Calculated properties

[r2SCAN+rVV10] Rb3TlW2S8 (P-3m1): computed least direct gap = 2.12 eV, computed band gap with spin-orbit coupling = 1.82 eV
[DFT-r2SCAN] GdRhTe (F-43m): computed least direct gap = 0.65 eV, computed band gap with spin-orbit coupling = 0.37 eV
[DFT-HSE06] NiCoGaO4 (P4122): computed least direct gap = 3.52 eV
[DFT-HSE06] TiSnCl6 (C2/m): computed least direct gap = 1.74 eV, computed band gap with spin-orbit coupling = 1.68 eV, computed least direct gap with spin-orbit coupling = 1.73 eV
[DFT-HSE06] TlCu2TeCl8 (P-1): computed least direct gap = 0.76 eV, computed band gap with spin-orbit coupling = 0.71 eV
[DFT-HSE06] Sr2PoBr2 (P-3m1): computed least direct gap = 3.29 eV, computed band gap with spin-orbit coupling = 2.60 eV, computed least direct gap with spin-orbit coupling = 2.60 eV
[r2SCAN+rVV10] K5SnSb3 (P2_1/c): computed least direct gap = 0.92 eV, computed band gap with spin-orbit coupling = 0.76 eV
[DFT-HSE06] SrMn(BO3)2 (R-3): computed least direct gap = 3.73 eV
[DFT-HSE06] Li2PaPuCl8 (P-1): computed least direct gap = 0.41 eV
[DFT-HSE06] Na4PbCl6 (Cmcm): computed least direct gap = 5.38 eV, computed band gap with spin-orbit coupling = 4.37 eV, computed least direct gap with spin-orbit coupling = 4.50 eV
[DFT-HSE06] ZnGeF4 (P-1): computed least direct gap = 5.28 eV, computed band gap with spin-orbit coupling = 5.27 eV
[DFT-HSE06] BaSrSiO4 (P2_1/m): computed least direct gap = 6.32 eV, computed band gap with spin-orbit coupling = 6.32 eV